Simulation summary

At the PBEsol on HSE06 geometries level, C_Al-v_Al in alpha-Al2O3 (space group No. 167) (charge -1, spin 1/2, about C1 symmetry, nucleus: Al with 6 O at 1.80 to 2.05 Å, 1.94 Å from the atom with the most spin) shows a quadrupole coupling constant CQ(²⁷Al) of 5.91 MHz and a site spin magnetisation (Voronoi-cell integration) of -0.004 electrons.

At the PBEsol on HSE06 geometries level, C_N-v_N in wurtzite AlN (charge +1, spin 1/2, about Cs symmetry, nucleus: Al with 3 N at 1.90 to 1.92 Å and 1 C at 1.99 Å, 5.98 Å from the atom with the most spin) shows a quadrupole coupling constant CQ(²⁷Al) of 1.83 MHz and a site spin magnetisation (Voronoi-cell integration) of 0.021 electrons.